First-principles data

According to DFT-r2SCAN, a Ga<sub>Ge</sub> center in tetragonal AgCuHgGeTe<sub>4</sub> (space group I-4, no. 82) (1 in 4) has a substitution energy of -0.79 eV.

According to PET-OMAD-S (machine-learned potential), an In<sub>Mg</sub> center (14-fold site) in hexagonal Mg<sub>4</sub>Zn<sub>3</sub> (space group P6/mmm, no. 191) (1 in 24) has a substitution energy of 0.08 eV.

According to SCAN+rVV10, Si substituting for Pt in A15 Nb3Pt (space group Pm-3n) (1 in 8) (remark: doubtful: it includes the strain energy of another functional's geometry) has a substitution energy of 0.31 eV.

At the DFT-r2SCAN level, Rh substituting for Ir in IrCo3Ag3Cu (space group P-4m2) (1 in 4) (remark: doubtful: it includes the strain energy of another functional's geometry) shows a substitution energy of -0.48 eV.

At the r²SCAN+rVV10 level, an I<sub>Se</sub> center (site 2 of 4) in trigonal Ta<sub>2</sub>WSe<sub>4</sub>Te<sub>2</sub> (space group P3m1, no. 156) (1 in 16) shows a substitution energy of -0.06 eV.

At the DFT (LDA) level, an In<sub>Sn</sub> center (next to 4 S and 2 Se) in triclinic Nb<sub>2</sub>Sn<sub>3</sub>S<sub>6</sub>Se<sub>4</sub> (space group P1, no. 1) (1 in 6) (remark: doubtful: it includes the strain energy of another functional's geometry) shows a substitution energy of 0.00 eV.

At the DFT-HSE06 level, Zr substituting for Mo in beta-MoB2 (space group R-3m) (1 in 8) (remark: doubtful: it includes the strain energy of another functional's geometry) shows a substitution energy of -0.63 eV.

At the SOGGA level, an As<sub>Sn</sub> center (site 3 of 3) in monoclinic AuCu<sub>7</sub>Sn<sub>8</sub> (space group P2/m, no. 10) (1 in 16) (remark: doubtful: it includes the strain energy of another functional's geometry) shows a substitution energy of 0.42 eV.

At the DFT-r2SCAN level, a Ga<sub>Sn</sub> center (5-fold site) in orthorhombic Ba<sub>2</sub>Pd<sub>4</sub>Sn<sub>3</sub>Bi (space group C222, no. 21) (1 in 9) shows a substitution energy of 0.06 eV.

At the DFT-PBEsol level, a Hg<sub>Ag</sub> center in monoclinic YAgS<sub>2</sub> (space group P2/m, no. 10) (1 in 8) shows a substitution energy of 0.84 eV.

According to r²SCAN+SOC, a Zr<sub>Sr</sub> center in rhombohedral SrY<sub>2</sub>Al<sub>9</sub> (space group R-3m, no. 166) (1 in 4) has a substitution energy of 0.60 eV.

According to DFT-HSE06, Br substituting for S in PtPS (space group P213) (1 in 16) (remark: doubtful: it includes the strain energy of another functional's geometry) has a substitution energy of 1.71 eV.

According to DFT (LDA), Mn substituting for Ge in hexagonal GeSb4Te7 (space group P-3m1) (1 in 4) (remark: doubtful: it includes the strain energy of another functional's geometry) has a substitution energy of 0.88 eV.

According to DFT-PBEsol, a Co<sub>Ga</sub> center in spinel ZnGa<sub>2</sub>O<sub>4</sub> (1 in 8) has a substitution energy of 2.21 eV.

According to PET-MAD-S 1.6 (machine-learned potential), a Hf<sub>Ca</sub> center in orthorhombic Ca<sub>2</sub>Rh<sub>4</sub>NiB<sub>4</sub> (space group Fmmm, no. 69) (1 in 8) has a substitution energy of 0.42 eV.

According to PET-MAD-S 1.6+D3(BJ) (machine-learned potential), a Si<sub>P</sub> center in trigonal InGaPSb (space group P3m1, no. 156) (1 in 9) has a substitution energy of 1.26 eV.